| Crystal | System | Functional | Remark | Energy of adsorption, negative when adsorption is favorable [eV] |
|---|---|---|---|---|
| W(CO)6 on fluorinated r-TiO2(110) with terminal and bridging F densities of 5.2 and 5.2 nm⁻² | undissociated, 0.87 molecules/nm² | r2SCAN+rVV10 | not checked against measurements; the gap nearly closes, so it's sensitive to the cell and method; depends on the slab's thickness; the surface is metastable, as it has a lower form | -0.50 |